First-principles data

With PBE, we obtain for Tl₂ZnHfS₄ in No. 12 an E_form of -0.86 eV per atom.